DFT results

With DFT-r2SCAN, we obtain for Sc₂HfZn₈ [C2/m, no. 12] a n(Sc 3d) per atom summed over filled states of 2.4, a centre of gravity of the occupied Sc 3d states with respect to the Fermi energy of -1.82 eV, a n(Hf 5d) per atom summed over filled states of 3.8, a centre of gravity of the occupied Hf 5d states with respect to the Fermi energy of -1.87 eV, a n(Zn 3d) per atom summed over filled states of 9.9 and a centre of gravity of the occupied Zn 3d states with respect to the Fermi energy of -7.58 eV. With DFT-r2SCAN, we obtain for Ti5Si2Sb2 [Cmce] a n(Ti 3d) per atom summed over filled states of 3.0, a centre of gravity of the occupied Ti 3d states with respect to the Fermi energy of -1.81 eV, a n(Si 3p) per atom summed over filled states of 3.1, a centre of gravity of the occupied Si 3p states with respect to the Fermi energy of -3.44 eV, a n(Sb 5s) per atom summed over filled states of 1.6 and a centre of gravity of the occupied Sb 5s states with respect to the Fermi energy of -10.14 eV. Calculations on Sr₃MnAs₃ [Pnma, no. 62] with r2SCAN+rVV10 yield a n(Mn 3d) per atom summed over filled states of 5.4, a centre of gravity of the occupied Mn 3d states with respect to the Fermi energy of -3.09 eV, a n(As 4s) per atom summed over filled states of 1.8, a centre of gravity of the occupied As 4s states with respect to the Fermi energy of -9.82 eV, a n(As 4p) per atom summed over filled states of 4.7 and a centre of gravity of the occupied As 4p states with respect to the Fermi energy of -1.63 eV. Calculations on V₇W [R3̄m, no. 166] with DFT-r2SCAN yield a n(V 3d) per atom summed over filled states of 4.0, a centre of gravity of the occupied V 3d states with respect to the Fermi energy of -1.41 eV, a n(W 5d) per atom summed over filled states of 5.2 and a centre of gravity of the occupied W 5d states with respect to the Fermi energy of -2.30 eV. With DFT-r2SCAN, we obtain for Mn₃Co₃Ga₂ [Pmmm, no. 47] a n(Mn 3d) per atom summed over filled states of 5.7, a centre of gravity of the occupied Mn 3d states with respect to the Fermi energy of -2.85 eV, a n(Co 3d) per atom summed over filled states of 7.8, a centre of gravity of the occupied Co 3d states with respect to the Fermi energy of -2.71 eV, a n(Ga 4s) per atom summed over filled states of 1.3 and a centre of gravity of the occupied Ga 4s states with respect to the Fermi energy of -7.61 eV. With DFT-r2SCAN, we obtain for KLi₂Au₂As₂ [R3̄m, no. 166] a n(As 4p) per atom summed over filled states of 4.2 and a centre of gravity of the occupied As 4p states with respect to the Fermi energy of -2.42 eV. Calculations on Pd₁₃Sb₂ [P1̄, no. 2] with DFT-r2SCAN yield a n(Pd 4d) per atom summed over filled states of 9.3, a centre of gravity of the occupied Pd 4d states with respect to the Fermi energy of -2.56 eV, a n(Sb 5s) per atom summed over filled states of 1.5, a centre of gravity of the occupied Sb 5s states with respect to the Fermi energy of -10.27 eV, a n(Sb 5p) per atom summed over filled states of 3.0 and a centre of gravity of the occupied Sb 5p states with respect to the Fermi energy of -4.89 eV. Calculations on Ca3RhSn3 [C2/m] with DFT-r2SCAN yield a n(Rh 4d) per atom summed over filled states of 8.6, a centre of gravity of the occupied Rh 4d states with respect to the Fermi energy of -2.09 eV, a n(Sn 5s) per atom summed over filled states of 1.6, a centre of gravity of the occupied Sn 5s states with respect to the Fermi energy of -7.36 eV, a n(Sn 5p) per atom summed over filled states of 3.4 and a centre of gravity of the occupied Sn 5p states with respect to the Fermi energy of -2.17 eV. Calculations on SrCu₂As₂ [P4/nmm, no. 129] with DFT-r2SCAN yield a n(Cu 3d) per atom summed over filled states of 9.7, a centre of gravity of the occupied Cu 3d states with respect to the Fermi energy of -3.11 eV, a n(As 4s) per atom summed over filled states of 1.8, a centre of gravity of the occupied As 4s states with respect to the Fermi energy of -11.13 eV, a n(As 4p) per atom summed over filled states of 4.2 and a centre of gravity of the occupied As 4p states with respect to the Fermi energy of -3.36 eV. With DFT-r2SCAN, we obtain for YSbO₄ [P1̄, no. 2] a n(Y 4d) per atom summed over filled states of 1.1, a normalized first moment of the occupied Y 4d projected density of states about the VBM of -2.26 eV, a n(Sb 5s) per atom summed over filled states of 0.7, a normalized first moment of the occupied Sb 5s projected density of states about the VBM of -7.77 eV, a n(Sb 5p) per atom summed over filled states of 1.1 and a normalized first moment of the occupied Sb 5p projected density of states about the VBM of -4.38 eV. With DFT-r2SCAN, we obtain for BaAu₂As₂ [P2₁/m, no. 11] a n(Ba 5p) per atom summed over filled states of 6.0, a centre of gravity of the occupied Ba 5p states with respect to the Fermi energy of -13.63 eV, a n(Au 5d) per atom summed over filled states of 9.6, a centre of gravity of the occupied Au 5d states with respect to the Fermi energy of -4.77 eV, a n(As 4s) per atom summed over filled states of 1.8 and a centre of gravity of the occupied As 4s states with respect to the Fermi energy of -10.97 eV. With DFT-r2SCAN, we obtain for Ba₂LuO₃Br [P4/nmm, no. 129] a n(O 2p) per atom summed over filled states of 5.2, a normalized first moment of the occupied O 2p projected density of states about the VBM of -1.45 eV, a n(Br 4p) per atom summed over filled states of 5.7 and a normalized first moment of the occupied Br 4p projected density of states about the VBM of -2.29 eV. Calculations on Zr2V4Co3C3 [C2/c] with DFT-r2SCAN yield a n(C 2p) per atom summed over filled states of 3.3 and a centre of gravity of the occupied C 2p states with respect to the Fermi energy of -4.20 eV. With DFT-r2SCAN, we obtain for La3CrN5 [I4/mcm] a n(N 2p) per atom summed over filled states of 3.9 and a normalized first moment of the occupied N 2p projected density of states about the VBM of -2.66 eV. With r2SCAN+rVV10, we obtain for Rb₂PbHgI₆ [P1, no. 1] a n(Rb 4p) per atom summed over filled states of 6.0, a normalized first moment of the occupied Rb 4p projected density of states about the VBM of -10.20 eV, a n(Pb 6s) per atom summed over filled states of 2.0, a normalized first moment of the occupied Pb 6s projected density of states about the VBM of -6.78 eV, a n(Pb 6p) per atom summed over filled states of 1.6 and a n(Hg 5d) per atom summed over filled states of 10. Calculations on Zr4AuInN2 [P-6m2] with DFT-r2SCAN yield a n(In 5p) per atom summed over filled states of 2.2, a centre of gravity of the occupied In 5p states with respect to the Fermi energy of -2.58 eV, a n(N 2p) per atom summed over filled states of 4.1 and a centre of gravity of the occupied N 2p states with respect to the Fermi energy of -5.24 eV. With DFT-r2SCAN, we obtain for Sr2LaAu6 [P6/mmm] a n(La 5d) per atom summed over filled states of 2.1, a centre of gravity of the occupied La 5d states with respect to the Fermi energy of -2.94 eV, a n(La 4f) per atom summed over filled states of 0.2, a centre of gravity of the occupied La 4f states with respect to the Fermi energy of -2.48 eV, a n(Au 5d) per atom summed over filled states of 9.8 and a centre of gravity of the occupied Au 5d states with respect to the Fermi energy of -4.58 eV. Calculations on NaYbSiO₄ [Pnma, no. 62] with DFT-r2SCAN yield a n(O 2p) per atom summed over filled states of 5.1 and a normalized first moment of the occupied O 2p projected density of states about the VBM of -2.51 eV. With DFT-r2SCAN, we obtain for Ca₂InSbN [P4/mmm, no. 123] a n(Sb 5p) per atom summed over filled states of 4.4, a centre of gravity of the occupied Sb 5p states with respect to the Fermi energy of -2.61 eV, a n(N 2p) per atom summed over filled states of 4.5 and a centre of gravity of the occupied N 2p states with respect to the Fermi energy of -3.06 eV. With DFT-r2SCAN, we obtain for CuNiTe [F4̄3m, no. 216] a n(Te 5p) per atom summed over filled states of 4.4 and a centre of gravity of the occupied Te 5p states with respect to the Fermi energy of -4.76 eV. With DFT-r2SCAN, we obtain for La4ZnGe3 [Pmm2] a n(La 5d) per atom summed over filled states of 2.2, a centre of gravity of the occupied La 5d states with respect to the Fermi energy of -1.67 eV, a n(La 4f) per atom summed over filled states of 0.1, a centre of gravity of the occupied La 4f states with respect to the Fermi energy of -1.40 eV, a n(Zn 3d) per atom summed over filled states of 9.9 and a centre of gravity of the occupied Zn 3d states with respect to the Fermi energy of -7.15 eV. Calculations on AgCrO₄ [C2/m, no. 12] with r2SCAN+rVV10 yield a n(Ag 4d) per atom summed over filled states of 9.3, a normalized first moment of the occupied Ag 4d projected density of states about the VBM of -2.81 eV, a n(Cr 3d) per atom summed over filled states of 3.9, a normalized first moment of the occupied Cr 3d projected density of states about the VBM of -4.28 eV, a n(O 2p) per atom summed over filled states of 4.7 and a normalized first moment of the occupied O 2p projected density of states about the VBM of -3.10 eV. With DFT-r2SCAN, we obtain for δ-Cu₇In₃ a n(Cu 3d) per atom summed over filled states of 9.8, a centre of gravity of the occupied Cu 3d states with respect to the Fermi energy of -3.22 eV, a n(In 5s) per atom summed over filled states of 1.3, a centre of gravity of the occupied In 5s states with respect to the Fermi energy of -6.16 eV, a n(In 5p) per atom summed over filled states of 2.6 and a centre of gravity of the occupied In 5p states with respect to the Fermi energy of -3.71 eV. Calculations on Zr2MnIr4Si3 [P-4m2] with DFT-r2SCAN yield a n(Si 3p) per atom summed over filled states of 2.9 and a centre of gravity of the occupied Si 3p states with respect to the Fermi energy of -4.48 eV. Calculations on Pt2CoGa [I4/mmm] with DFT-r2SCAN yield a n(Pt 5d) per atom summed over filled states of 9.0, a centre of gravity of the occupied Pt 5d states with respect to the Fermi energy of -3.89 eV, a n(Co 3d) per atom summed over filled states of 7.7, a centre of gravity of the occupied Co 3d states with respect to the Fermi energy of -2.39 eV, a n(Ga 4s) per atom summed over filled states of 1.2 and a centre of gravity of the occupied Ga 4s states with respect to the Fermi energy of -7.68 eV. With r2SCAN+rVV10, we obtain for C20H14F4O4 [P-1] a n(F 2p) per atom summed over filled states of 5.3 and a normalized first moment of the occupied F 2p projected density of states about the VBM of -5.73 eV. With DFT-r2SCAN, we obtain for Ra₂EuWO₆ [Fm3̄m, no. 225] a n(O 2p) per atom summed over filled states of 4.9 and a centre of gravity of the occupied O 2p states with respect to the Fermi energy of -4.86 eV. Calculations on Sc₆AlP₂Se₃ [C2/m, no. 12] with DFT-r2SCAN yield a n(Se 4p) per atom summed over filled states of 4.8 and a centre of gravity of the occupied Se 4p states with respect to the Fermi energy of -4.60 eV. With DFT-r2SCAN, we obtain for RhHg₂ [P4/mmm, no. 123] a n(Rh 4d) per atom summed over filled states of 8.7, a centre of gravity of the occupied Rh 4d states with respect to the Fermi energy of -1.78 eV, a n(Hg 5d) per atom summed over filled states of 9.9 and a centre of gravity of the occupied Hg 5d states with respect to the Fermi energy of -7.27 eV. With DFT-r2SCAN, we obtain for MnPt₅As [P4/mmm, no. 123] a n(As 4p) per atom summed over filled states of 3.5 and a centre of gravity of the occupied As 4p states with respect to the Fermi energy of -5.62 eV. Calculations on MgMn₄S₆ [P1̄, no. 2] with DFT-r2SCAN yield a n(Mn 3d) per atom summed over filled states of 5.3, a centre of gravity of the occupied Mn 3d states with respect to the Fermi energy of -3.25 eV, a n(S 3p) per atom summed over filled states of 5.0 and a centre of gravity of the occupied S 3p states with respect to the Fermi energy of -3.28 eV. With r2SCAN+U, we obtain for La₂Cu₂O₅ [P4₂/m, no. 84] a n(La 5d) per atom summed over filled states of 1.2, a normalized first moment of the occupied La 5d projected density of states about the VBM of -3.00 eV, a n(La 4f) per atom summed over filled states of 0.2, a normalized first moment of the occupied La 4f projected density of states about the VBM of -1.94 eV, a n(Cu 3d) per atom summed over filled states of 9.3 and a normalized first moment of the occupied Cu 3d projected density of states about the VBM of -3.93 eV.